Simulation summary

HSE06 on r²SCAN geometries run on amorphous InGaZnO4, In atom (bonded to 6 O; 3.52 Å from the defect) at an O vacancy holding two H (charge 0; as two H on metals; the missing O was bonded to 2 Ga and 1 Zn; nearest metals Ga at 1.9 Å, Zn at 2.1 Å, Ga at 2.5 Å, Ga at 3.1 Å and Zn at 3.4 Å) (remark: such values missed their lab check, which had only other elements; a learned potential made the glass) finished: indium-115 quadrupolar coupling C_Q = 227 MHz